DFT-HSE06 run on CaSO4 (P6222) finished: theoretical minimum direct band gap = 7.66 eV
DFT-HSE06 run on CaHfO3 (No. 148) finished: theoretical minimum direct band gap = 6.74 eV
DFT-HSE06 run on Ag2CuSbS4 (No. 121) finished: theoretical minimum direct band gap = 0.69 eV
DFT-HSE06 run on Ca2SnS4 (Pbam) finished: theoretical minimum direct band gap = 1.78 eV, theoretical electronic band gap E_g with SOC included = 1.68 eV [expt.: Ca2SnS4 (orthorhombic): band gap 2.32 eV]